Computed values

compound  space group  case  method  result
La2Te2S  R-3m, No. 166  -  rev-vdW-DF2  direction-averaged hole mass mh (harmonic mean) 1.559 m_e
Al2Ag2STe3  Pc, No. 7  ordering with P1 symmetry, 42% of pairs unlike  HSE06  calculated density 5.021 g/cm^3; mean nearest-neighbour (NN) spacing 2.519 Å; a 7.216 Å; lattice parameter b 8.820 Å; c lattice constant 7.393 Å; lattice angle β of the conventional cell 105.8 °